{"formula": "TiPd3", "sg": "I4/mmm, No. 139", "case": "Au_Pd center (site 2 of 2), sublattice concentration 1/24", "xc": "vdW-DF3-opt1", "mean density of states in a window of roughly ±0.4 eV centred on E_F [states/eV per atom]": 0.606}
{"formula": "ZrMn6AlSn5", "sg": "P-6m2", "xc": "DFT (LDA)", "mean density of states in a window of roughly ±0.4 eV centred on E_F [states/eV per atom]": 0.741, "electron spin polarization in an energy window around E_F [%]": 15.41, "maximum spin magnetic moment on a single atom [Bohr magnetons]": 2.043}
{"formula": "Rh3CuAl4", "sg": "Pmmm, No. 47", "case": "Li_Cu center, sublattice concentration 1/4", "xc": "hybrid DFT (HSE06)", "mean density of states in a window of roughly ±0.4 eV centred on E_F [states/eV per atom]": 0.282}
{"formula": "MgSc5", "sg": "P-6m2, No. 187", "case": "Mn_Sc center (site 1 of 3), sublattice concentration 1/20", "xc": "DFT (PBEsol)", "mean density of states in a window of roughly ±0.4 eV centred on E_F [states/eV per atom]": 1.496, "electron spin polarization in an energy window around E_F [%]": -0.77, "net spin magnetic moment per cell [Bohr magnetons]": 1.519, "maximum spin magnetic moment on a single atom [Bohr magnetons]": 3.376}
{"formula": "CaCuBN", "sg": "P4/nmm, No. 129", "case": "V_Cu^× center, supercell of 32 atoms", "xc": "rev-vdW-DF2", "mean density of states in a window of roughly ±0.4 eV centred on E_F [states/eV per atom]": 0.276}
{"formula": "Mo2CoNiSi2", "sg": "R3m", "case": "Sb substituting for Si (4-fold site), 1 in 8", "xc": "vdW-DF2", "mean density of states in a window of roughly ±0.4 eV centred on E_F [states/eV per atom]": 0.968}
{"formula": "Ti4GaC2", "sg": "Cmcm", "case": "neutral Ga-on-C antisite, 42-atom cell", "xc": "r2SCAN+SOC", "mean density of states in a window of roughly ±0.4 eV centred on E_F [states/eV per atom]": 0.495}
{"formula": "Nb3W2Mo", "sg": "P4mm, No. 99", "xc": "hybrid DFT (HSE06)", "mean density of states in a window of roughly ±0.4 eV centred on E_F [states/eV per atom]": 0.594}
{"formula": "SnGe11", "sg": "C222", "case": "neutral Ge vacancy (site 4 of 5), 24-atom cell", "xc": "revTPSS", "mean density of states in a window of roughly ±0.4 eV centred on E_F [states/eV per atom]": 0.241}
{"formula": "Ca2MgZn4Ge3", "sg": "P-4m2, No. 115", "case": "Ag_Mg center, sublattice concentration 1/4", "xc": "HISS", "mean density of states in a window of roughly ±0.4 eV centred on E_F [states/eV per atom]": 0.165}
{"formula": "Ti2ZnN MAX phase", "xc": "SG4", "mean density of states in a window of roughly ±0.4 eV centred on E_F [states/eV per atom]": 0.553}
{"formula": "Ba2Pd4AuSn3", "sg": "P-4m2, No. 115", "xc": "DFT (r2SCAN)", "mean density of states in a window of roughly ±0.4 eV centred on E_F [states/eV per atom]": 0.508}
{"formula": "Ti3CoZn2", "sg": "P4/mmm, No. 123", "case": "Ni_Co center, sublattice concentration 1/4", "xc": "DFT (r2SCAN)", "remark": "doubtful: the cells may be in different spin or electronic states, so their differences needn't come from the stated change", "mean density of states in a window of roughly ±0.4 eV centred on E_F [states/eV per atom]": 0.574, "net spin magnetic moment per cell [Bohr magnetons]": 6.675}
{"formula": "Mo3ReS6Te2", "sg": "P1", "case": "Cl substituting for S (site 6 of 6), 1 in 12", "xc": "rVV10", "mean density of states in a window of roughly ±0.4 eV centred on E_F [states/eV per atom]": 0.249}
{"formula": "TaIrSi", "sg": "Pnma, No. 62", "xc": "mBEEF", "mean density of states in a window of roughly ±0.4 eV centred on E_F [states/eV per atom]": 0.291}
{"formula": "neptunium trihydride (NpH3)", "sg": "P-3m1, No. 164", "case": "Y_Np center, sublattice concentration 1/12", "xc": "DFT (r2SCAN)", "mean density of states in a window of roughly ±0.4 eV centred on E_F [states/eV per atom]": 0.364, "electron spin polarization in an energy window around E_F [%]": 5.94, "net spin magnetic moment per cell [Bohr magnetons]": 3.944, "maximum spin magnetic moment on a single atom [Bohr magnetons]": 3.583}